With ωB97M-V//ωB97X-D3(BJ), we obtain for the electron-attachment-induced cleavage of vapor-phase SnBr2I into neutral SnBrI and the atomic bromine anion (remark: not checked against measurements) a thermodynamic energy threshold E_thr at 0 K of -1.76 eV.